DFT results

A two-dimensional (2D) nanosheet of SbTeCl (P3m1) (1 layer thick) was studied in LDA+SOC, where its m_h* (harmonic average over directions) equals 0.998 m_0. A (100) thin film of Y₄Ru₃Ni (around 7 Å thick, {110} surface in the parent cubic setting, substitutional Co on the outermost Ni sites) was studied in hybrid DFT (HSE06) (remark: doubtful), where its work function φ equals 3.61 eV. Nb₅In (P4/mmm) was studied in TASK, where its DOS within ~0.2 eV of E_F equals 0.717 states/eV per atom. Within hybrid DFT (HSE06), RuRhCr2P4 (Pm) (remark: not the ground state; doubtful: the cell isn't fully relaxed) is found to have an average volume per atom of 13.5 Å³ per atom. Within DFT (r2SCAN), Ga substituting for Al in ScCr2AlS6 (R3) (1 in 4) is found to have a total spin magnetic moment of the cell of 24 Bohr magnetons and a largest on-site spin moment of 2.906 Bohr magnetons. A neutral F interstitial in Rb2CdSnTe4 (I-42m) (32-atom cell) was studied in DFT (r2SCAN), where its maximum host-atom displacement equals 1.107 Å. Within r2SCAN+D3(BJ), a two-dimensional (2D) nanosheet of CdAt₂ (R-3m) (2-layer slab) is found to have an electron affinity of 3.83 eV. Ti₂PdSi₂ (P4/mbm) was studied in hybrid DFT (HSE06) (remark: doubtful: it includes the strain energy of another functional's geometry), where its formation energy from the elements equals -0.88 eV/atom. Within DFT (r2SCAN), a SnGe₂(100) slab (I-4m2) (H-capped slab of thickness 8.4 Å) is found to have a valence band maximum below the vacuum level of 4.51 eV. Within DFT (PBEsol), Mn substituting for Hf in rock-salt HfN (Fm-3m) (6.25% Mn) is found to have a degree of spin polarisation around E_F of 2.55 %. Gallium on the germanium site in IrCoGe₂ (Fm-3m) (site fraction 1/16) was studied in DFT (PBEsol), where its total spin magnetic moment of the cell equals 11.85 Bohr magnetons and its largest on-site spin moment equals 1.159 Bohr magnetons. Within SOGGA11, iron on the hafnium site in cotunnite HfO₂ (Pnma) (site fraction 1/8) is found to have a total spin magnetic moment of the cell of 4 Bohr magnetons and a largest on-site spin moment of 3.017 Bohr magnetons. Within DFT (PBEsol), a V₂CS(11-20) slab (R-3m) (6.1 Å thick film) is found to have a magnetic moment per atom of 0.23 μ_B/atom. Within DFT (PBEsol), silicon on the gallium site (next to 1 As and 3 P) in In₄Ga₂P₃As₃ (Pm) (site fraction 1/4) is found to have a substitutional energy of 1.08 eV. Within hybrid DFT (HSE06), a BaIrO₃(10-10) slab (P6₃mc) (9.9 Å thick film) (remark: doubtful: it includes the strain energy of another functional's geometry) is found to have a surface energy of 0.44 J m⁻². RbCdBiBr₂Cl₄ (C2) was studied in hybrid DFT (HSE06), where its calculated VBM–CBM gap equals 4.74 eV.